Simulation summary

## YPtPdIn, (110) slab, thickness t ≈ 12 Å
r²SCAN results
density of states within about 0.2 eV of the Fermi energy: 0.500 states/eV per atom

## orthorhombic Ti<sub>5</sub>Si(100) (space group Cmmm, No. 65), film thickness 9.8 Å
HSE06 results
density of states within about 0.2 eV of the Fermi energy: 0.832 states/eV per atom